Formula, Symmetry, Method, Result
Ga2HfBr4Cl2, C2/m, r²SCAN+rVV10, field gradient Vzz (Ga) -1.80 ×10²¹ V/m²; field gradient's asymmetry (Ga) 1; quadrupole coupling size (Ga) 7.44 MHz; highest NQR line (Ga) 4.29 MHz; field gradient Vzz (Hf) -13.1 ×10²¹ V/m²; field gradient's asymmetry (Hf) 0.22
NiIrO4, I41md, r²SCAN+U, field gradient Vzz (Ni) 1.01 ×10²¹ V/m²; field gradient's asymmetry (Ni) 0.67; quadrupole coupling size (Ni) 3.97 MHz; highest NQR line (Ni) 2.13 MHz
Ca4Au3Ga, Pmm2, r²SCAN, field gradient Vzz (Ga) 5.77 ×10²¹ V/m²; field gradient's asymmetry (Ga) 0.12; quadrupole coupling size (Ga) 23.9 MHz; highest NQR line (Ga) 12.0 MHz
Ca4Al3Sn, Pmm2, r²SCAN, field gradient Vzz (Sn) -4.69 ×10²¹ V/m²; field gradient's asymmetry (Sn) 0.36
Cu₂La₂O₅, P4₂/m, r²SCAN+U, field gradient Vzz (La) -9.66 ×10²¹ V/m²; field gradient's asymmetry (La) 0.55; quadrupole coupling size (La) 48.1 MHz; highest NQR line (La) 9.98 MHz; field gradient Vzz (Cu) -3.21 ×10²¹ V/m²; field gradient's asymmetry (Cu) 0.09
Lu(SeO3)Cl, Pnma, r²SCAN, field gradient Vzz (Cl) 6.37 ×10²¹ V/m²; field gradient's asymmetry (Cl) 0.29; quadrupole coupling size (Cl) 12.6 MHz; highest NQR line (Cl) 6.38 MHz
BNNiY, P4/nmm, r²SCAN, field gradient Vzz (N) -1.03 ×10²¹ V/m²; field gradient's asymmetry (N) 0.00; quadrupole coupling size (N) 0.510 MHz; highest NQR line (N) 0.383 MHz
CaCu₂Ga₂Sr, P-3m1, r²SCAN, field gradient Vzz (Sr) -4.12 ×10²¹ V/m²; field gradient's asymmetry (Sr) 0.00; quadrupole coupling size (Sr) 30.4 MHz; highest NQR line (Sr) 5.07 MHz; field gradient Vzz (Ca) -0.07 ×10²¹ V/m²; field gradient's asymmetry (Ca) 0.00